optB88-vdW//rev-vdW-DF2 gives the reaction SiH3Cl* → SiH3* + Cl* on Ni-terminated δ-Ni2Si(100) (axes b < a < c) precovered with 5.7 Cl per nm² (1.05 nm² cell) (remark: not checked against measurements; the layer rearranges into a higher form than its reference, and a lower one may exist) a reaction energy at infinite separation of the adsorbed species of -0.08 eV. r²SCAN predicts that Ni substituting for Si at the coincidence interface of Si-terminated CoSi2(111) with β-Si3N4(0001) (substituting for Si 0.7 Å from the interface plane, one solute atom per 0.49 nm², matched at 4:1 surface cells, rotated by 0°, Si3N4 strained by -1.2% and -1.2%) (remark: not checked against measurements; an idealized interface, with no sites tried inside the Si3N4; depends on the coverage, as the cell is narrow) has an E_seg vs. substitutional solute in bulk CoSi2 (E_seg < 0: segregation favored) of 0.26 eV. r²SCAN predicts that an O atom (bonded to 3 Ga; 3.06 Å from the defect) at interstitial H (charge -1; as H on metal; nearest metals Ga at 1.6 Å, Ga at 1.9 Å, Ga at 2.9 Å, Ga at 3.0 Å and Ga at 3.4 Å) in amorphous Ga2O3 (remark: not checked against measurements; a learned potential made the glass; usually not the lowest form at this charge; includes a lasting rearrangement of the glass; without the cell's charged background, about 0.2 eV higher per unit of positive charge; with the core hole its sign may differ) has an initial-state ΔBE(O 1s) vs. the O mean in the defect-free film of 0.34 eV and a change in the atom's initial-state O 1s binding energy on introducing the defect of -0.25 eV. r²SCAN+rVV10//rev-vdW-DF2 predicts that the reaction Ti(C6H6)2(g) + 2 SiH4(g) → TiSi2(s) + C6H6(g) + 3 C2H4(g) + H2(g) (remark: this method missed its lab check, putting depositions too far uphill) has a ZPE-uncorrected reaction energy (electronic energies only) of -1.23 eV, a reaction free energy at 200 °C with each gas at 1 bar of -2.38 eV, a reaction free energy at 300 °C with each gas at 1 bar of -2.68 eV and a reaction free energy at 400 °C with each gas at 1 bar of -2.98 eV. rev-vdW-DF2//r²SCAN+rVV10 predicts that the reaction 1/2 I2(g) → I(surface) on I adsorbed on clean InP(110), coverage 12.2 nm⁻² (1.47 nm² cell) (remark: r2SCAN+rVV10 missed its lab check on metals; a lower structure may exist; a rebuilt layer, which a real surface needn't reach) has a cumulative average reaction energy up to this coverage, starting from zero of -0.92 eV and a mean energy change of the reaction on going from 10.9 nm⁻² to this coverage of -0.60 eV. dielectric-dependent r²SCAN hybrid on r²SCAN geometries gives Mn substituting for Ga at the Ga core of an intrinsic (vacancy-type) Frank partial in GaAs (gallium arsenide) (No. 216) (Burgers vector 1/3⟨111⟩, line along ⟨110⟩, fault plane (111), lowest core structure found, one defect per 16.0 Å of line) (remark: the same calculation in r2SCAN missed its lab check in Si; includes the potential of a charged line, which depends on the cell) a binding energy to the dislocation in charge state -1 (positive = attractive) of 0.59 eV. DD-PBE0 on HSE06 geometries predicts that the N_O–N_O complex in InGaZnO4 (IGZO) (No. 10) (Ga and Zn ordered in rows, charge +1, spin 1/2, on the O site with 2 Ga and 2 Zn at a mean 1.99 Å and the O site with 2 Ga and 2 Zn at a mean 1.99 Å, about C2h symmetry) has a spin population summed over all Ga atoms of 0.01 electrons, a spin population summed over all In atoms of 0.00 electrons, a spin population summed over all N atoms of 0.83 electrons, a spin population summed over all O atoms of 0.07 electrons and a spin population summed over all Zn atoms of 0.09 electrons. r²SCAN predicts that a free-standing (112) slab, 0.68 nm thick, of NbAs (niobium arsenide) (No. 109) (6 atomic layers, unlike faces with the top one Nb-terminated, with 3.2 F atoms/nm² adsorbed in an ordered layer on the top face, 300 K, current along [1-10], by projection on atomic spheres) (remark: magnetic here, unlike the bulk, perhaps spuriously; functionals differ widely on its moments; very sensitive to the Fermi level) has a fraction of the ballistic conductance carried by the adsorbed F atoms of 1.0 %, a G_layer/G_total (ballistic, layer 1 from the top, Nb) of 44.0 %, a G_layer/G_total (ballistic, layer 2 from the top, As) of 6.2 %, a G_layer/G_total (ballistic, layer 3 from the top, Nb) of 20.9 %, a G_layer/G_total (ballistic, layer 4 from the top, As) of 2.0 % and a G_layer/G_total (ballistic, layer 5 from the top, Nb) of 24.3 %. RPBE//r²SCAN+rVV10 gives the reaction O-H* + (O)2Zr(NEtMe)2* → (O)3Zr(NEtMe)* + HNEtMe (later ligand exchange; following O-H* + Zr(NEtMe)4 → O-Zr(NEtMe)3* + HNEtMe and then O-H* + O-Zr(NEtMe)3* → (O)2Zr(NEtMe)2* + HNEtMe; the grafted Zr is bonded to two O and one OH of the surface) on (0001) surface of α-Al2O3, hydroxylated with 15.3 bridging OH per nm² (1.37 nm² cell) (remark: not checked against measurements) a ΔE_rxn (to separated products) of -0.97 eV, a best-site reaction energy to the separated products of -1.05 eV, an E_adsorbed products − E_reactants, before desorption of -0.66 eV and a ΔE for desorption of the volatile product of -0.30 eV. RPBE gives a Ru_Si substitutional defect at the Σ5 (310)[001] symmetric tilt GB in NiSi2 (fluorite) (one solute atom per 0.92 nm²) (remark: not checked against measurements; may depend strongly on the coverage; the fracture surfaces are metastable; the cut leaves faces that lie above the crystal's plain ones) a Rice-Wang ΔW_sep per solute, most favorable free-surface site on either side of the fracture (< 0 embrittling) of 0.46 eV. binary-encounter-Bethe (BEB) theory on Hartree-Fock orbitals with an ωB97M-V threshold gives gaseous V(SMe)4 (name: tetrakis(methanethiolato)vanadium) (remark: not checked against measurements; its ionization threshold is unsure) a total electron ionization cross section at 70 eV of 29.3 Å², a total electron ionization cross section at 100 eV of 28.0 Å², a total electron ionization cross section at 200 eV of 21.7 Å², a total electron ionization cross section at 500 eV of 12.5 Å² and a total electron ionization cross section at 1000 eV of 7.54 Å². harmonic transition-state theory on RPBE//rev-vdW-DF2 predicts that the HCOOH* → HCO* + OH* step on acac-precovered Ir(111) (3.1 acac nm⁻²) (1.61 nm² cell, acac: acetylacetonate) (remark: the layer has a lower arrangement that the search missed; counts from the reactant's rearranged layer; the top may be too high, as its layer is in a higher form than the reactant's; the search may have missed a lower arrangement of the layer; any barrier to entering the layer is left out) has a decadic logarithm of the reactive sticking coefficient at 300 °C in the absence of blocking by the layer of -22.9. harmonic transition-state theory on rev-vdW-DF2 predicts that the loss of one H atom from adsorbed HfHNF to the Hf/N-terminated HfN(100) surface, leaving HfNF* and H* (remark: this method missed its lab check on barriers) has a log10 of the forward rate constant in s⁻¹ at 200 °C of 2.8, a log10 of the forward rate constant in s⁻¹ at 300 °C of 4.7, a log10 of the forward rate constant in s⁻¹ at 400 °C of 6.1 and a log10(k_rev/s⁻¹) at 300 °C, per site at unit coverages of 9.3. PBEsol on r²SCAN+rVV10 geometries gives the 8-formula-unit BaZrO3 perovskite supercell with 2 Hf substituted for Zr (one quasi-random cell, stress-free, space group Cmcm, pseudocubic axes a ≤ b ≤ c) (remark: this method missed its lab check; its symmetry isn't settled) an optical relative permittivity parallel to a of 4.88, a relative permittivity at optical frequencies for E ∥ b of 4.88 and an optical permittivity ε∞ along c of 4.88. GGA-PBEsol gives the band of the skeletal bend at CH bonded to two C and Pt (mixed with the skeletal bend at C bonded to three C and Pt; the lower in wavenumber of 2 such; one mode per cell) at the reacting site after the step Pt(MeCp)Me3 → Pt(MeCp)Me2* + Me* on Ru(0001), with a quarter layer of O in hcp hollows (2×2) (1.0 nm² cell) (remark: not checked against measurements; the product may have lower forms) an infrared intensity per cell for polarization perpendicular to the surface of 2.6 km/mol. LAK on r²SCAN geometries gives an O atom (bonded to 3 In and 1 Zn; 3.36 Å from the defect) at an O vacancy with one H 2.2 Å away (charge -1; as H on metal; the missing O was bonded to 2 In and 1 Zn; the metals nearest to the vacant site are Zn at 1.7 Å, In at 2.0 Å, In at 2.4 Å, Zn at 2.9 Å and Ga at 3.5 Å) in amorphous In-Ga-Zn-O (In:Ga:Zn = 2:1:2) (remark: such values missed their lab check; a learned potential made the glass; metals trap two of the electrons, and in HSE06 such forms are almost never as stable as charge +1) a nuclear quadrupole coupling constant C_Q of ¹⁷O of 2.36 MHz. HSE06 predicts that Te on P's site next to a vacancy of P in zinc-blende GaP (F-43m) (in its lowest form at each charge) (remark: not checked against measurements) has a ΔEf (q = +2, EF = E_VBM) at a hydrostatic volume change ΔV/V0 = -1.5% of 93 meV, a ΔEf (q = +2, EF = E_VBM) at a hydrostatic volume change ΔV/V0 = +1.5% of -105 meV, a strain-induced change in formation energy of the defect in charge state +2 with the Fermi level at the valence band maximum, most favourable orientation, (001) biaxial strain of -2% of 169 meV, a strain-induced change in formation energy of the defect in charge state +2 with the Fermi level at the valence band maximum, most favourable orientation, (001) biaxial strain of +2% of 32 meV, a strain-induced shift in formation energy for the lowest-energy defect orientation, uniaxial stress along [110], -1% strain, q = +2, EF = E_VBM of 78 meV and a strain-induced shift in formation energy for the lowest-energy defect orientation, uniaxial stress along [110], +1% strain, q = +2, EF = E_VBM of -2 meV. LAK on r²SCAN geometries gives an O atom (neighbours Ga at 1.88 Å (which has 4 O), Zn at 2.09 Å (4 O), In at 2.21 Å (5 O), Ga at 2.23 Å (5 O); 2.1 Å from the defect) at an O vacancy (charge +2; the missing O was bonded to 1 In and 2 Ga; nearest metals In at 2.0 Å, Ga at 2.3 Å, Ga at 2.5 Å, Ga at 3.5 Å and Ga at 3.7 Å) in amorphous In-Ga-Zn-O (In:Ga:Zn = 2:3:1) (remark: such values missed their lab check; a learned potential made the glass; includes a lasting rearrangement of the glass) a nuclear quadrupole coupling constant C_Q of ¹⁷O of 2.03 MHz and an asymmetry parameter of the nuclear quadrupole interaction of 0.38. r²SCAN on r²SCAN+rVV10 geometries predicts that a C atom (bonded to 2 H, O and C) of intact adsorbed EtOH on clean (101) face of TiO2 in the anatase structure (coverage 0.86 per nm²) has a Bader atomic charge q(C) in the electronic ground state of 0.48 e, a Bader atomic charge q(C) in the core-hole final state, hole charge counted of -0.59 e and a gain in QTAIM electron population of the adsorbate due to the core hole (exaggerates the charge transfer) of 0.11. ωB97M-V/SMD//B3LYP-D4 predicts that the first transition state in the aqueous cleavage of the Si-O bond of Si(OH)F2-OH by water (3 further explicit waters, in pure water, associative path; at this point: Si-O forms) (remark: the vibrations don't confirm a saddle) has a bond order (Wiberg) of the nascent Si–O bond of 0.18. DD-PBE0 on HSE06 geometries predicts that Ir on Si's site in alpha-quartz SiO2 (P3221) (charge -2, spin 1/2, about C1 symmetry, nucleus: Si with 4 O at 1.58 to 1.64 Å, 3.04 Å from the atom with the most spin) has a ∫(ρ↑ − ρ↓) dV over the atom's Voronoi cell of 0.000 electrons. HISS gives the Fe_Ga–V_Ga complex in α-gallium nitride (net spin 3 μB at charge +1 and 2 μB at charge 0) (remark: the spin is unsure; may be a broken-symmetry spin state; the carrier changes its orbital on the way; such barriers missed their lab check, and real ones can be far lower) a classical barrier for hole capture at charge state 0 (configuration-coordinate diagram) of 0.11 eV and a hole capture barrier from Marcus theory (initial charge state 0) of 0.15 eV. r²SCAN with semicore states gives an O atom (bonded to 3 In and 1 Ga at 1.89 to 2.36 Å) in amorphous indium-gallium oxide (2:1 In:Ga) (defect-free, quenched sample 8) (remark: such values missed their lab check; a learned potential made the glass) a nuclear quadrupole coupling constant C_Q of ¹⁷O of -2.46 MHz. r²SCAN+rVV10 predicts that CH4 on clean IrO2(110) (coverage 0.83 per nm², intact) (remark: the thin slab distorts) has a net Bader charge of the adsorbate of 0.15 e and a work function change upon adsorption of -0.43 eV.